Compound & System & Method & Remark & Binding energy (energy cost of separating the pair) for Mg$_{\mathrm{Hf}}^{-1}$ + Mg$_{\mathrm{Hf}}^{0}$ ⇌ (Mg$_{\mathrm{Hf}}$–Mg$_{\mathrm{Hf}}$)$^{-1}$ [eV] \\
\hline
m-HfO$_2$ & Mg-Mg pair (Mg$_{\mathrm{Hf}}$–Mg$_{\mathrm{Hf}}$) & HSE & the host may rearrange around Mg_Hf–Mg_Hf(-1) & 1.17 \\